We ran PW91 on cubic perovskite YAlO3 (Pm-3m) and found that its electron band mass is 0.47 m₀.
We ran revTPSS on In4Al2P5Sb (Cm) (remark: doubtful: it includes the strain energy of another functional's geometry) and found that its formation energy per atom is -0.19 eV atom⁻¹.
We ran rigid-ion Morse (force field) on Mg5ZnO6 (C2/m) (+2.4% isotropic strain within the (001) plane) and found that its V/N is 9.8 Å³/atom.
We ran PBE+U on LiCuNiF4 (Imma) and found that its formation energy per atom is -2.18 eV atom⁻¹.
When HfZrO4 (Pc) (+1.5% isotropic strain within the (001) plane) is calculated with GGA-PBE (remark: doubtful), the hole effective mass m_h* harmonically averaged over directions is 2.342 m₀.
We ran r²SCAN on RbAu3S2 (C2/m) (under uniaxial strain of -2.25% in the [010] direction) and found that its maximum first-shell S–neighbour separation r_max is 2.319 Å and its mean transverse strain ε_trans is 0.262 %.
We ran GGA-PBE on NiZnInSb (P3m1) (+0.5% isotropic strain within the (0001) plane) and found that its cell parameter a is 4.264 Å, its lattice constant c is 5.067 Å, its mass density is 7.508 g/cm3, its average nearest-neighbor distance is 2.602 Å, its shortest In–X distance (X in the first shell) is 2.686 Å and its maximum first-shell In–neighbour separation r_max is 2.863 Å.
When EuSiCO (P3m1) is calculated with SevenNet-l3i5 (machine-learned potential), the lowest zone-center optical phonon frequency (negative if imaginary) is -215.8 cm⁻¹.
When Li3PSeS3 (Aem2) is calculated with MACE-MPA-0+D3(BJ) (machine-learned potential), the Hill shear modulus is 11.88 GPa, the Young's modulus (Voigt–Reuss–Hill average) is 32.08 GPa, the frequency of the highest optical mode at Γ in the computed cell is 525.3 cm⁻¹ and the energy relative to the ordered Cm structure is -2.025 meV/atom.
When CdHgTe2 (R3m) (under uniaxial strain of -0.5% in the [1-100] direction) is calculated with GGA-PBEsol, the mean transverse strain ε_trans is 0.177 %.
When LuCuNBr (P3m1) (using the LuCuNI cell parameters) is calculated with HSE06+D3(BJ), the theoretical minimum direct band gap is 3.385 eV.
We ran PET-OMAD-S (machine-learned potential) on ScInAl2As4 (P3m1) (+0.75% isotropic strain within the (0001) plane) and found that its V/N is 25.6 Å³/atom.